DFT results

PET-MAD-S 1.6 (machine-learned potential) gives Sc3AgN [Pm-3m] a polycrystalline longitudinal elastic wave velocity vl of 6.474 km/s, a S-wave velocity of the polycrystalline material of 3.695 km/s and a θD from the mean sound velocity of 476.0 K.